DFT results

Formula; Case; Theory; Remark; Initial-state contribution to the O 1s binding energy shift from the average over O atoms in the defect-free film [eV]; Initial-state oxygen 1s core-electron binding energy minus that of the same atom without the defect [eV]
amorphous In-Ga-Zn-O (In:Ga:Zn = 5:1:6); "O atom (of a hydroxyl; neighbours Zn at 1.99 Å (which has 4 O), Zn at 1.99 Å (4 O), In at 2.49 Å (4 O); H at 0.971 Å; 0.97 Å from the defect) at interstitial H (charge -1; as a hydroxyl; nearest metals Zn at 2.4 Å, Zn at 2.4 Å, In at 2.6 Å, In at 2.7 Å and Ga at 3.1 Å)"; DFT (r2SCAN); "not checked against measurements; a learned potential made the glass; it may ionize in a larger cell; metals trap two of the electrons, and in HSE06 such forms are almost never as stable as charge +1; without the cell's charged background, about 0.2 eV higher per unit of positive charge; with the core hole its sign may differ"; 0.90; 0.10